- Na2TaBiO6 (R3), +1.6% biaxial strain in the (0001) plane: DD-r²SCANH computed VBM–CBM gap 3.05 eV
- LiBeSb (No. 216): MS0 computed VBM–CBM gap 1.08 eV
- Ba2Ag2AsBi (No. 187): HSE06 computed VBM–CBM gap 0.00 eV
- GaAsO4 (No. 65): HSE06 (remark: doubtful: two programs disagree under PBEsol) computed VBM–CBM gap 2.97 eV